Formula, Space group, Functional, Result
tetragonal Ag₂CaY, P4/mmm, DFT-r2SCAN, nearest neighbours (Y–Ag) 3.08 Å; nearest neighbours (Ca–Ag) 3.26 Å
monoclinic CuLiTe₃Zr, C2/m, r²SCAN+rVV10, nearest neighbours (Cu–Te) 2.58 Å; nearest neighbours (Li–Te) 2.71 Å; nearest neighbours (Zr–Te) 2.75 Å
HfVCo4, F-43m, DFT-r2SCAN, nearest neighbours (Co–Co) 2.38 Å; nearest neighbours (Hf–Co) 2.80 Å; nearest neighbours (V–Co) 2.80 Å
monoclinic CsF₆Rb₂Zn, P2₁/c, DFT-r2SCAN, nearest neighbours (Zn–F) 1.92 Å; nearest neighbours (Rb–F) 2.78 Å; nearest neighbours (Cs–F) 2.81 Å
rhombohedral InNa₄O₈Tl₃, R3̄m, DFT-r2SCAN, nearest neighbours (In–O) 2.22 Å; nearest neighbours (Tl–O) 2.29 Å; nearest neighbours (Na–O) 2.43 Å
monoclinic MnNaSe₃V, P2₁/m, DFT-r2SCAN, nearest neighbours (Mn–Se) 2.42 Å; nearest neighbours (V–Se) 2.43 Å; nearest neighbours (Na–Se) 3.05 Å
hexagonal LaSeF (lanthanum fluoride selenide), P6₃/mmc, DFT-r2SCAN, nearest neighbours (La–F) 2.44 Å; nearest neighbours (La–Se) 3.19 Å
Ti5Rh4Zn, P4/mmm, DFT-r2SCAN, nearest neighbours (Ti–Rh) 2.67 Å; nearest neighbours (Ti–Zn) 2.71 Å
LaZnIn3, I-4m2, DFT-r2SCAN, nearest neighbours (In–In) 2.73 Å; nearest neighbours (Zn–In) 2.81 Å; nearest neighbours (La–In) 3.57 Å
orthorhombic Ca₃Ga₂Si₂, Immm, DFT-r2SCAN, nearest neighbours (Ga–Ga) 2.41 Å; nearest neighbours (Ga–Si) 2.44 Å; nearest neighbours (Ca–Ga) 3.11 Å
cubic CoIrTaZn, F4̄3m, DFT-r2SCAN, nearest neighbours (Co–Zn) 2.64 Å; nearest neighbours (Ta–Co) 2.64 Å; nearest neighbours (Ta–Ir) 2.64 Å
tetragonal Ga₁₀PdSr₂, I4/mmm, DFT-r2SCAN, nearest neighbours (Ga–Ga) 2.50 Å; nearest neighbours (Pd–Ga) 2.58 Å; nearest neighbours (Sr–Ga) 3.33 Å
orthorhombic LaNaO₇P₂, Pnma, DFT-r2SCAN, nearest neighbours (P–O) 1.51 Å; nearest neighbours (Na–O) 2.29 Å; nearest neighbours (La–O) 2.40 Å
Cs2LiEuCl6, Fm-3m, r²SCAN+rVV10, nearest neighbours (Li–Cl) 2.56 Å; nearest neighbours (Eu–Cl) 2.67 Å; nearest neighbours (Cs–Cl) 3.70 Å
Y4Rh3Ir, P4/mmm, DFT-r2SCAN, nearest neighbours (Y–Ir) 2.95 Å; nearest neighbours (Y–Rh) 2.95 Å
monoclinic Se (selenium), C2/c, r²SCAN+rVV10, nearest neighbours (Se–Se) 2.28 Å
Zr3NiIr2Zn3, P-62m, DFT-r2SCAN, nearest neighbours (Ni–Zn) 2.45 Å; nearest neighbours (Ir–Zn) 2.71 Å; nearest neighbours (Zr–Ir) 2.75 Å
orthorhombic GaSY₂, Cmcm, DFT-r2SCAN, nearest neighbours (Ga–Ga) 2.61 Å; nearest neighbours (Y–S) 2.71 Å
triclinic BrCl₆Rb₂Sb, P1̄, r²SCAN+rVV10, nearest neighbours (Sb–Cl) 2.40 Å; nearest neighbours (Rb–Cl) 3.18 Å; nearest neighbours (Br–Cl) 3.34 Å
tetragonal Ir₃Ti₄W, I4/mmm, DFT-r2SCAN, nearest neighbours (Ti–Ir) 2.68 Å; nearest neighbours (Ti–W) 2.69 Å
CoIr3, Imm2, DFT-r2SCAN, nearest neighbours (Co–Ir) 2.64 Å; nearest neighbours (Ir–Ir) 2.64 Å
monoclinic AsCs₃Te₃, C2/m, r²SCAN+rVV10, nearest neighbours (As–Te) 2.61 Å; nearest neighbours (Cs–Te) 3.63 Å
orthorhombic HfSb₂Ti₃, Pmc2₁, DFT-r2SCAN, nearest neighbours (Ti–Sb) 2.71 Å; nearest neighbours (Hf–Sb) 2.88 Å
monoclinic AgSbSe₃Sn, P2₁/m, r²SCAN+rVV10, nearest neighbours (Ag–Se) 2.64 Å; nearest neighbours (Sb–Se) 2.66 Å; nearest neighbours (Sn–Se) 2.89 Å